First-principles data

formula, space group, case, functional, remark, result
monoclinic Mn2Hf3Si4, C2/m, "biaxial ε_∥ = +2.25%, (001) plane", DFT (r2SCAN), doubtful, strain energy E_s 16.25 meV/atom
monoclinic ScGa2AlN4, Pm, shear strain of +6.75% between the [100] and [010] directions, PET-OMat-S (machine-learned potential), -, strain energy E_s 13.65 meV/atom; τ_shear 5.248 GPa
orthorhombic NbFeIrNi, Pmmm, "biaxial ε_∥ = -1.5%, (001) plane", PET-OMat-S (machine-learned potential), -, strain energy E_s 4.654 meV/atom; mean in-plane normal stress in the tension-positive convention -3.600 GPa
W3Pd2, I4/mmm, +2% biaxial strain in the (110) plane, DFT (r2SCAN), doubtful, strain energy E_s 4.413 meV/atom
Ba2HgSbBi, Cmc21, -0.75% biaxial strain in the (001) plane, SevenNet-l3i5 (machine-learned potential), -, strain energy E_s 0.499 meV/atom; mean in-plane normal stress in the tension-positive convention -0.263 GPa
laitakarite (Bi4Se3), R-3m, "biaxial ε_∥ = +2%, (10-10) plane", HSE06+D3(BJ), -, strain energy E_s 5.014 meV/atom; mean in-plane normal stress in the tension-positive convention 1.195 GPa
WZ indium phosphide, -, "biaxial ε_∥ = -0.8%, (10-10) plane", DFT (r2SCAN), -, strain energy E_s 1.346 meV/atom; mean in-plane normal stress in the tension-positive convention -1.052 GPa
monoclinic PtPdNi2SiGe3, Pm, "uniaxially strained by -2.4% along [001], zero transverse strain", SevenNet-l3i5 (machine-learned potential), -, strain energy E_s 4.316 meV/atom; stress along the uniaxial loading direction (positive for tension) -3.980 GPa